Simulation summary

[LDA] WTiO4 (I-4m2): mean atomic volume = 10.6 A^3/atom
[PBEsol] RuRhCoAl3 (Amm2), neutral Rh monovacancy, vs. pure elements, 24 atoms/cell: formation energy = 2.55 eV
[optB88-vdW] MoNbS4 (P-6m2), neutral S monovacancy (next to 3 Nb), vs. pure elements, 24 atoms/cell (remark: doubtful: it includes the strain energy of another functional's geometry): formation energy = 2.67 eV
[PBE+D3(BJ)] Nb3VSe4Te4 (P3m1), Te-site I (site 3 of 4), I doping level: 25%: unit cell dimension a = 3.508 angstrom, unit-cell edge length c = 25.48 angstrom, ⟨dNN⟩ (dopant site, 3-fold coordination) = 2.794 angstrom, lattice volume change on a per-atom basis = 1.028 %
[r²SCAN] SiGe5N8 (Cc), neutral Ge monovacancy (site 5 of 5), vs. pure elements, 28 atoms/cell (remark: doubtful: it includes the strain energy of another functional's geometry): formation energy = 9.00 eV
[r²SCAN] ZrGe2SiO8 (Pmmm): mean atomic volume = 9.9 A^3/atom
[PBEsol] Na2Zn2S3 (P21/c), (010) surface, 10.6 Å film: E_vac − E_CBM = 2.65 eV
[PBEsol] Hf2NbTi2C5 (Imm2), (010) surface, 6.7 Å film: surface energy γ = 1.81 J m-2
[PBEsol] MnS (R-3m), S-site P, site fraction 1/14: substitution energy = 1.33 eV
[PBEsol] rock-salt HfN (Fm-3m), (001) surface, 9.1 Å film: D(E) averaged from about 0.2 eV below to about 0.2 eV above EF = 0.457 states/eV per atom
[PBE0@PBE] Cd2ZnSTe2 (Cm): calculated Eg = 2.08 eV
[GW (G₀W₀@PBE)] MgCdZn4O6 (P3): calculated Eg = 1.92 eV
[PBEsol] AuCuIn4 (I422): D(E) averaged from about 0.4 eV below to about 0.4 eV above EF = 0.341 states/eV per atom
[optB88-vdW] (010)-oriented GaAl4As5 surface (Cm), film 4.0 angstroms in thickness: VBM depth below vacuum = 5.79 eV
[PBE] VW2SiGe5 (Cm): mean atomic volume = 15.1 A^3/atom
[PBE] TiCoCu2 (Pmmm), (110) surface, 8.7 Å film (remark: doubtful): D(E) averaged from about 0.2 eV below to about 0.2 eV above EF = 1.014 states/eV per atom, highest spin magnetic moment among all atomic sites = 0.421 Bohr magnetons, spin polarization ratio near the Fermi energy = -20.04 %